Calculated properties

[HSEsol] HfMoSi(10-10) slab (space group P-62m), film thickness 12.1 Å: density of states within about 0.2 eV of the Fermi level = 0.534 states/eV per atom
[DFT-HSE06] MnFeAl2 (space group Cmcm), (110) surface, 12.2 Å film: density of states within about 0.2 eV of the Fermi level = 0.332 states/eV per atom, spin polarisation near the Fermi level = -23.13 %, largest spin moment on one atom = 3.840 μB
[DFT-PBEsol] NbPdSi(110) slab (space group Pnma), film thickness 4.9 Å: density of states within about 0.2 eV of the Fermi level = 0.696 states/eV per atom
[r2SCAN+SOC] Zr3MoC2N2(010) slab (space group Cm), film thickness 4.8 Å: density of states within about 0.2 eV of the Fermi level = 0.408 states/eV per atom